monolayer PbSnSe2 in the SnS structure, Sn and Se on top, Pb and Se at the bottom (structure relaxed starting from a polar configuration) was studied in r2SCAN (remark: not checked against measurements), where its lattice constant along the armchair axis equals 4.465 Å, its lattice constant along the zigzag axis equals 4.295 Å, its thickness between its outer atomic planes equals 2.86 Å, its polar displacement of the metals along the armchair axis equals 0.275 Å, its in-plane 2D polarization equals 221 pC/m and its electrostatic potential step (vacuum above minus below) equals -0.649 V.